{"formula": "bcc K", "xc": "r2SCAN", "DOS within ~0.4 eV of EF [states/eV per atom]": 0.739}
{"formula": "H2NiO2", "sg": "P-3m1", "case": "sheet, 2 layers", "xc": "PW91", "largest local magnetic moment (spin contribution) [μ_B]": 1.628}